Computed values

compound	functional	result
TiN(100) [Fm-3m] on KZnF3(100) [Pm-3m]	r2SCAN+rVV10	shortest nearest-neighbour distance across the interface 2.07 Å; interface dipole Δ -0.0114 eV
In(110) [I4/mmm] on ZnS(100) [F-43m]	r2SCAN+rVV10	shortest nearest-neighbour distance across the interface 2.60 Å; interface dipole Δ -0.101 eV
TiAlN2(001) [P4/mmm] [rock salt (100)] on InF3(11-20) [R-3c], lattice match 2	r2SCAN+rVV10	shortest nearest-neighbour distance across the interface 1.81 Å; interface dipole Δ -4.13 eV
C(111) [Fd-3m] on CaMg2As2(0001) [P-3m1]	r2SCAN+rVV10	shortest nearest-neighbour distance across the interface 2.05 Å
Pmmn Ag3Sn(100) on P21/m V2O5(001)	r2SCAN+rVV10	shortest nearest-neighbour distance across the interface 2.14 Å; interface dipole Δ -2.80 eV
Al(110) [Fm-3m] on AlGa3N4(010) [Cm] [wurtzite (11-20)]	r2SCAN+rVV10	shortest nearest-neighbour distance across the interface 1.87 Å; interface dipole Δ -0.0604 eV
AlF3(0001) [R-3c] on AlPO4(0001) [P3_121]	r2SCAN+rVV10	shortest nearest-neighbour distance across the interface 1.75 Å
Fe(110) [Im-3m] on KZnF3(110) [Pm-3m], lattice match 2	r2SCAN+rVV10	shortest nearest-neighbour distance across the interface 2.08 Å; interface dipole Δ 0.0600 eV
Mg(0001) [P6_3/mmc] on AlN(0001)A [P6_3mc]	r2SCAN+rVV10	shortest nearest-neighbour distance across the interface 1.97 Å; interface dipole Δ -1.02 eV
TiSi(210) [Pnma] on SnO2(100) [P4_2/mnm]	r2SCAN+rVV10	shortest nearest-neighbour distance across the interface 1.69 Å; interface dipole Δ -1.58 eV
CuSe2(010) [Pnnm] on SnO2(101) [P4_2/mnm]	r2SCAN+rVV10	shortest nearest-neighbour distance across the interface 1.83 Å; interface dipole Δ -0.821 eV
Pd(100) [Fm-3m] on AlGa3N4(010) [Cm] [wurtzite (11-20)]	r2SCAN+rVV10	shortest nearest-neighbour distance across the interface 2.08 Å; interface dipole Δ 0.312 eV
NaMgF3(001) [Pnma] on SiO2(10-10) [P3_221]	r2SCAN+rVV10	shortest nearest-neighbour distance across the interface 1.63 Å
LaGa2(10-11) [P6/mmm] on NaF(100) [Fm-3m]	r2SCAN+rVV10	shortest nearest-neighbour distance across the interface 2.56 Å; interface dipole Δ 1.91 eV
Lu2WO6(101) [P2/c] on SiO2(10-10) [P3_221]	r2SCAN+rVV10	shortest nearest-neighbour distance across the interface 1.62 Å
In(101) [I4/mmm] on CuScS2(11-20) [P3m1]	r2SCAN+rVV10	shortest nearest-neighbour distance across the interface 2.64 Å; interface dipole Δ -0.335 eV